PtTeSeS₃ (P1) was studied in optB88-vdW (remark: doubtful: it includes the strain energy of another functional's geometry), where its energy of mixing ΔE_mix (reference states: PtTeSe₄ and PtTeS₄, both in space group C2/m) equals 3.973 meV atom⁻¹.
Within HSE06, PtTeSe3S (P1) (remark: doubtful: it includes the strain energy of another functional's geometry) is found to have an energy of mixing ΔE_mix (reference states: PtTeSe₄ and PtTeS₄, both in space group C2/m) of 1.184 meV atom⁻¹.